DFT results

Within r²SCAN on r²SCAN+rVV10 geometries, a surface Al atom (bonded to 3 N, and to O of the adsorbate; 0.1 Å above the adsorbate-free surface's top heavy atom) beside reacted iPrOH (split into C3H7O (on Al) and H (on N)) on bare AlN(10-10) (coverage 1.08 per nm²) (remark: other products may be lower) is found to have a ground-state q<sub>Bader</sub>(Al) of 2.43 e and a Bader charge of Al with the core hole (hole charge included) of 2.78 e.